According to LAK on r²SCAN geometries, an In atom (neighbours O at 2.13, 2.14, 2.15, 2.17, 2.23 and 2.51 Å; nearest metal Zn at 2.99 Å; 3.74 Å from the defect) at an O vacancy (charge +1; the missing O was bonded to 2 In, 1 Ga and 1 Zn; nearest metals Ga at 1.9 Å, Zn at 2.0 Å, In at 2.2 Å, In at 2.3 Å and Ga at 3.7 Å) in a-InGaZnO<sub>4</sub> (cooling rate 270 K/ps) (remark: not checked against measurements; a learned potential made the glass; it may ionize in a larger cell; the isotropic part lacks core polarization; this form is never the stable one in HSE06) has an isotropic hyperfine parameter a for In-115 of 164 MHz, a principal value of A(¹¹⁵In) with the smallest magnitude of 162 MHz, a principal ¹¹⁵In hyperfine coupling constant of intermediate magnitude of 163 MHz and a principal value of A(¹¹⁵In) with the largest magnitude of 168 MHz.